Calculated properties

gas-phase protolysis Pt(CH3)2(cod) + HN(CH3)2 → Pt(N(CH3)2)(CH3)(cod) + CH4, cod: 1,5-cyclooctadiene by r²SCAN-D4//ωB97X-D3(BJ) (remark: the same calculation in ωB97M-V missed its lab check on transition metals' reaction enthalpies) -> 298 K reaction enthalpy -11.3 kJ/mol
monoclinic ZrO2 [P21/c], Hf on Zr's site next to Ti on Zr's site, charge -2, spin 1, about C1 symmetry, nucleus: Hf with 7 O at 2.08 to 2.27 Å, part of the defect, 3.4 Å from the atom with the most spin by HSE06 (remark: hardly checked against measurements for such a metal; the isotropic part lacks core polarization) -> ¹⁷⁷Hf A-tensor eigenvalue of smallest magnitude 3.28 MHz, principal component of A(¹⁷⁷Hf) with the second-largest magnitude 3.50 MHz, ¹⁷⁷Hf A-tensor eigenvalue of largest magnitude 3.65 MHz
originally adsorbate-free (111) facet of bixbyite In2O3 after an uptake of 10.1 HCl per nm², 1.78 nm^2 surface supercell by r²SCAN+rVV10 (remark: a rebuilt layer, which a real surface needn't reach) -> ⟨q_Bader⟩ before modification, lifted surface In bonded to 4 added Cl 1.90 e, ⟨q_Bader⟩ after modification, lifted surface In bonded to 4 added Cl 1.74 e, d_avg of uncleaved indium–oxygen back bonds before the surface is modified (surface In subsequently raised and coordinated by 4 added Cl) 2.230 angstrom, average length of the remaining back bonds to O on the modified surface, for lifted surface In binding 4 added Cl 2.182 angstrom
reaction Zr(N(CH3)2)4* → Zr(CH3NCH2)(N(CH3)2)3* + H* on Al-terminated D023-ZrAl3(110) by r²SCAN+rVV10//rev-vdW-DF2 (remark: the same calculation in rev-vdW-DF2 missed its lab check; the barrier may be too low, as DFT didn't follow the whole path) -> activation energy from the adsorbed reactant 0.86 eV, TS energy vs. gas-phase reactant -1.95 eV
a-GaZnO (Ga:Zn = 1:2), Zn atom (bonded to 4 O; 3.85 Å from the defect) at an O vacancy (charge +2; the missing O was bonded to 2 Ga and 2 Zn; nearest metals Zn at 2.1 Å, Ga at 2.2 Å, Ga at 2.5 Å, Zn at 2.6 Å and Zn at 3.1 Å) by r2SCAN (remark: not checked against measurements; a learned potential made the glass; includes a lasting rearrangement of the glass; without the cell's charged background, about 0.2 eV higher per unit of positive charge; with the core hole its sign may differ) -> initial-state Zn 1s core-level binding energy shift relative to the Zn average in the defect-free film -0.07 eV, ΔEB(Zn 1s, initial state) with respect to the same site in the defect-free cell -0.25 eV
sapphire (Al2O3), defect pair of fluorine incorporated on the oxygen sublattice and an oxygen vacancy (F_O–V_O), net spin moment: 0 μB for charge +3, 1 μB for charge +2, metastable defect configuration for charge +3 by HISS (remark: the pair isn't bound at some charges; such values missed their lab check) -> E_rel (q = +3, from the q = +2 geometry) 1.68 eV, Huang–Rhys factor S for relaxation in charge state +3 from the geometry of charge state +2 27, 1D effective phonon energy ħΩ, charge +3, +3/+2 CCD 55 meV, E_rel (q = +2, from the q = +3 geometry) 1.66 eV, Huang–Rhys factor S for relaxation in charge state +2 from the geometry of charge state +3 27, 1D effective phonon energy ħΩ, charge +2, +3/+2 CCD 55 meV
rearranged form of amorphous SiO2 with free OH, then modified (added HCl: 2.8 per nm²), recoil ejection of H2O from the surface, kick along the outward normal to the group H2O as a whole, which has no covalent bonds to the surface and whose O lies 0.83 Å below the highest atom, 1.45 nm² cell at 0 K, one trajectory after a recoil of 1.018 eV by r²SCAN molecular dynamics (remark: may be off, as the trajectory didn't conserve energy well; a learned potential made the glass) -> restoring force on the H2O group at t = 16.3 fs 0.16 eV/Å, restoring force on the H2O group at t = 32.8 fs 0.12 eV/Å, restoring force on the H2O group at t = 49.3 fs 0.22 eV/Å, restoring force on the H2O group at t = 68.8 fs 0.18 eV/Å, restoring force on the H2O group at t = 88.3 fs 0.20 eV/Å, restoring force on the H2O group at t = 109.3 fs 0.23 eV/Å
InGaZnO4 [P2/m], defect pair of lithium incorporated on the zinc sublattice and lithium incorporated on the zinc sublattice (Li_Zn–Li_Zn), Ga and Zn ordered in rows, charge -1, spin 1/2, about Cs symmetry, nucleus: Ga with 5 O at 1.88 to 2.12 Å, 1.89 Å from the atom with the most spin by r²SCAN on HSE06 geometries -> e²qQ/h for ⁶⁹Ga -5.60 MHz, atomic spin population (Voronoi partitioning) -0.011 electrons
hydroxylated (0001) surface of hexagonal La2O3 with 10.0 OH groups per nm², surface O atom (bonded to H and La, and to Al of the adsorbate; 0.2 Å above the adsorbate-free surface's top heavy atom) beside the adsorbed product of the step O-H* + O-AlMe2* → (O)2AlMe* + CH4 (earlier: AlMe3 monomer binds at O-H and loses Me as CH4), adsorbate coverage of 0.83 per nm² by PBEsol ΔSCF on r²SCAN+rVV10 geometries (remark: its lab check passed, but had no case like this; one of several forms of this termination; the surface is metastable, as it has a lower form; the product may have lower forms; a little less sure, as it converged slowly) -> EB(O 1s) (adsorbate-free surface E_vac = 0, calibrated to one experimental line) 535.35 eV
H_i near the interfaces of the Hf0.5Zr0.5O2/SiO2/Si(001) stack, 2.1 Å into the amorphous SiO2 from interface 2, the first interface of SiO2 with Hf0.5Zr0.5O2, bonded to 1 O at charge +1, bonded to 1 Hf at charge -1, Fermi level at the VBM of Si, against H2 molecules by HSE06 (remark: one site in one model; not checked against measurements) -> ΔHf (q = -1) 0.69 eV
Lu-doped wurtzite GaN with Lu on 33.3% of cation sites, (0001) film, in-plane biaxial strain -2%, a single quasi-random Ga32Lu16N48 configuration, best (lowest) unconstrained path found for reversing P in 48 f.u. by r²SCAN+rVV10 (remark: not checked against measurements) -> transition-state energy for polarization switching, relative to the initial polar state 77.0 meV per formula unit
reaction Ir(C2H4)2(acac)* → Ir(CH3C(O)CC(CH3)O)(C2H4)2* + H* on Ir(111) precovered with 11.2 Al per nm², 1.61 nm² cell, acac: acetylacetonate by harmonic transition-state theory on rev-vdW-DF2 (remark: this method missed its lab check on clean surfaces' barriers; the surface itself rearranges; an adsorbed state may be short-lived; the barrier may be too high, as the path starts above the reactants' lowest state; the search may have missed a lower arrangement of the layer; may be too fast, as any rise to the separated fragments isn't counted) -> log₁₀ of the forward rate constant kf (s⁻¹) at 200 °C -3.8, log₁₀ of the forward rate constant kf (s⁻¹) at 300 °C -0.6, log₁₀ of the forward rate constant kf (s⁻¹) at 400 °C 1.7
beta-Ga2O3, iridium incorporated on the gallium sublattice (Ir_Ga), charge +2, spin 1, on the Ga site with 6 O at a mean 2.00 Å, about Cs symmetry, nucleus: Ga with 4 O at 1.82 to 1.90 Å, 3.41 Å from the atom with the most spin, mean of 2 alike by r²SCAN on HSE06 geometries (remark: the isotropic part lacks core polarization; in a test radical the isotropic part was over 25% off the all-electron value) -> isotropic hf interaction constant a of ⁶⁹Ga -8.96 MHz, ⁶⁹Ga anisotropic hyperfine parameter b (A∥ = a + 2b) 0.88 MHz
extra antimony atom in phosphosilicate glass with a 1:8 P-to-Si ratio, net charge -1, Fermi energy at midgap, cell average over ground-state sites by HSE06 on r²SCAN geometries (remark: not checked against measurements; the glass is a bond-switching model) -> E_sol (ref. free Sb atom) 1.81 eV
organosilicate glass (SiCOH) with 25% of its bridges as Si-CH2-Si (Si32C16O48H32 model), reaction Si-O + H2S → Si-SH + H-O of one molecule with one Si-O bond, scission of one 1.63 Å bond chosen for its low-lying transition state, with 3 O and 1 C around the attacked silicon and 2 Si subtending 138° at the leaving oxygen by r²SCAN+rVV10 (remark: this method missed its lab check on reaction energies; the glass is a bond-switching model) -> overall reaction energy from the free gas molecule and guest-free glass to the product (negative if downhill) 0.98 eV
the reaction RuCl4* → RuCl3* + Cl* on Ru(0001) precovered with 11.8 H per nm², 1.02 nm² cell by RPBE//rev-vdW-DF2 -> activation energy from the adsorbed reactant 0.10 eV, TS energy vs. gas-phase reactant -1.53 eV, transition-state destabilisation relative to the clean surface, both energies referenced to the gas (positive = less stable) 2.09 eV
a-InGaO (In:Ga = 1:1), O atom (bonded to 2 In and 1 Ga; to 1 In and 2 Ga without the defect; 2.14 Å from the defect) at an O vacancy (charge +2; the missing O was bonded to 3 In and 1 Ga; nearest metals In at 2.1 Å, Ga at 2.2 Å, In at 2.3 Å, In at 2.6 Å and Ga at 3.4 Å) by LAK on r²SCAN geometries (remark: such values missed their lab check; a learned potential made the glass; the sign means little, as η is near 1) -> ¹⁷O quadrupole coupling constant (C_Q) -5.77 MHz
antipolar Pbca phase of ZrO2 with Mg substituted on 6.25% of the cation sites and 3.12% of the O sites vacant for charge compensation, coherent with the (111) plane of the polar phase at +2% biaxial strain, in its own most stable orientation, one SQS supercell (Zr30Mg2O62) by r²SCAN+rVV10 (remark: not checked against measurements) -> shortest pseudocubic lattice parameter 5.090 angstrom, median of the three pseudocubic lattice parameters 5.171 angstrom, longest cell edge in the pseudocubic setting 5.259 angstrom
gaseous GeBrI, name: bromoiodogermylene by G0W0@ωB97X-D3(BJ)//ωB97X-D3(BJ) -> vertical ionization energy from occupied level 1 (counted from the HOMO, degenerate levels as one) 9.5 eV, vertical ionization energy from occupied level 2 (counted from the HOMO, degenerate levels as one) 9.8 eV, vertical ionization energy from occupied level 3 (counted from the HOMO, degenerate levels as one) 10.1 eV, vertical ionization energy from occupied level 4 (counted from the HOMO, degenerate levels as one) 11.3 eV, vertical ionization energy from occupied level 5 (counted from the HOMO, degenerate levels as one) 11.5 eV, vertical ionization energy from occupied level 6 (counted from the HOMO, degenerate levels as one) 12.1 eV
hydroxylated monoclinic HfO2(-111), with 2.3 terminal OH and 2.3 bridging OH per nm², band of the O-H stretch of hydrogen-bonded OH bonded to two Hf (the 3rd highest in wavenumber of 3 such; one mode per cell) at the reacting site after the step O-H* + TaCl5 → O-TaCl4* + HCl, 1.3 nm² cell by r²SCAN+rVV10 (remark: the product may have lower forms) -> d_avg of the bonds involved in the stretching mode 1.000 angstrom, Cartesian interatomic force constant along the bond 32.9 eV/Å², H···O H-bond distance 1.71 angstrom
a-GaZnO (Ga:Zn = 1:5), O atom (bonded to 4 Zn at 1.91 to 2.08 Å), quenched, defect-free, sample ID 7 by r²SCAN with semicore states (remark: such values missed their lab check; a learned potential made the glass) -> ¹⁷O quadrupole coupling constant (C_Q) -1.63 MHz
P on Si's site with added H near the interface of Si2N2O on Si(001), 3.5 Å into the Si from interface 1 by TASK (remark: one site in one model; an unsure charge correction; the same calculation in HSE06 missed its lab check) -> (+2/+1) charge transition level above the Si VBM 0.52 eV
Ni2Al3 [P-3m1], vacancy-mediated lanthanum diffusion, on the Ni sublattice, in a pair with one Ni vacancy by RPBE on r²SCAN geometries (remark: not checked against measurements; an upper bound; activation energies built on it missed their lab check) -> Em in the (001) plane 2.84 eV, Em (3D), upper bound 3.34 eV
perovskite phase of NaTaO3, (001)-oriented film under +2% biaxial strain, space group Amm2, pseudocubic axes with a ≤ b, monodomain at 0 K and constant strain by LDA (remark: the same calculation in r2SCAN+rVV10 missed its lab check; a very soft mode makes the permittivity uncertain normal to the film; the cell is polar, so this may be a frozen ferroelectric's response; its symmetry isn't settled; the soft mode is very sensitive to the pseudopotentials) -> directionally averaged static relative permittivity εr 301, lower bound on the static permittivity normal to the film 73.0, a-axis static dielectric constant 265, static permittivity εb 560, lower bound on the static permittivity along c 73.0